Computed values

zirconium titanate (No. 119), neutral O vacancy (next to 2 Ti and 1 Zr), 30-atom supercell at -1% equibiaxial strain parallel to (001), pure elements as reservoirs
functional: MACE-MPA-0 (machine-learned potential)
ΔE$_f$: 4.71 eV

γ-molybdenum monocarbide (No. 187), (11$\bar{2}$0)-oriented surface, film thickness 5.8 Å
functional: DFT-PBEsol
workfunction: 4.32 eV
lab value: MoC (phase not stated): work function 3.8 eV

TiKRbCl$_6$ (No. 216), Sn substitutional on Ti, site fraction 1/4
functional: DFT-PBEsol
unit-cell edge length a: 9.836 Å
average nearest-neighbor distance at the 6-coordinate dopant site: 2.439 Å
ΔV/V (per-atom volumes): 1.668 %

TiCrN$_2$ (No. 123), (110)-oriented surface, film thickness 6.2 Å
functional: SevenNet-0 (machine-learned potential)
E$_{surf}$: 0.91 J/m^2

In2GaAlSb4 (Cm, no. 8)
functional: PET-OMAD-S (machine-learned potential)
arithmetic mean of the Voigt and Reuss shear moduli: 24.04 GPa
modulus of elasticity (Hill average): 61.26 GPa

Ni$_3$Mn, (111) slab, thickness ~8 Å, Pt replacing the outermost Ni atoms
functional: WC
workfunction: 5.52 eV

Ga2AlN3 (P63mc), neutral Ga vacancy (site 2 of 2), 36-atom cell
functional: DFT-PBE
average outward displacement of the defect's nearest neighbors: 0.222 Å
maximum displacement of a host atom from its unrelaxed position: 0.238 Å

Sc$_2$Lu$_3$N$_5$ (No. 166)
functional: RPBE
computed energy gap between occupied and unoccupied states: 0.000 eV

Cu$_3$Ni$_2$ (No. 12)
functional: DFT-PBEsol
unit-cell edge length a: 8.254 Å
unit-cell parameter b: 2.497 Å
cell length c: 6.116 Å
volumetric mass density: 9.336 g/cm³
nearest-neighbor distance averaged over all atoms: 2.463 Å
conventional-cell β: 119.6 °

Si (C2/m)
functional: DFT-PBEsol
remark: doubtful: the gap is so narrow that the bands may be crossed or inverted
computed E$_g$: 0.14 eV
lab value: Si (diamond structure, Fd-3m): band gap 1.12 eV

SnSiGe$_2$ (No. 1), neutral Sn vacancy (site 3 of 3), 24 atoms/cell
functional: DFT-PBE
average outward displacement of the defect's nearest neighbors: -0.278 Å
maximum displacement of a host atom from its unrelaxed position: 0.577 Å

InAuO$_2$ (No. 166), (10$\bar{1}$0)-oriented surface, film thickness 3.8 Å
functional: DFT-r2SCAN
workfunction: 5.79 eV

Al3GaAs2N2 (Fmm2)
functional: DFT-PBEsol
average nearest-neighbor distance around Al (CN = 2): 1.968 Å

ZrHfSe$_2$Te$_2$ (No. 164), In substitutional on Hf, site fraction 1/4
functional: r2SCAN+D3(BJ)
unit-cell edge length a: 3.880 Å
cell length c: 13.06 Å
average nearest-neighbor distance at the 6-coordinate dopant site: 2.941 Å
ΔV/V (per-atom volumes): 1.613 %

Mg3ZnSi4O12 (C2)
functional: DFT-PBEsol
electron effective mass m*: 0.49 m₀

GeSiC (P3m1), (11-20) surface, 8.3 Å film
functional: DFT-PBEsol
nearest-neighbor distance averaged over all atoms: 1.967 Å
distance between the top and bottom atomic planes of the slab: 8.275 Å
shortest interatomic distance: 1.805 Å